alpha-quartz SiO2 (P3221), As on Si's site next to As on Si's site, charge +1, spin 1/2, about C1 symmetry, nucleus: O with 2 As at 1.68 to 2.00 Å, 2.0 Å from the atom with the most spin
functional: r²SCAN on HSE06 geometries
remark: this charge is never the stable one; in a test radical the isotropic part was over 25% off the all-electron value
isotropic ¹⁷O hyperfine coupling a: -155 MHz
axial ¹⁷O hyperfine coupling b (A∥ = a + 2b): -42.8 MHz